Calculated properties

We ran r2SCAN+rVV10 on r2SCAN geometries on an interstitial Ru atom in amorphous SiOC with 9% C and no H (charge +3, Fermi level at mid-gap, mean over cells' lowest sites) (remark: not checked against measurements; the glass is a bond-switching model) and found that its incorporation energy with respect to bulk Ru is 9.03 eV and its dissolution energy with respect to a free Ru atom is 2.36 eV. We ran r2SCAN on In on the Sc site (In(Sc)) in Al3 Sc1 (space group Pm-3m) (rich limits set by the pure elements or spontaneous vacancies, ignoring other compounds) (remark: not checked against measurements) and found that its E_sol(In), Al-rich, μ_In = E_bulk(In) is 1.72 eV and its E_sol(In), Sc-rich, μ_In = E_bulk(In) is 3.69 eV.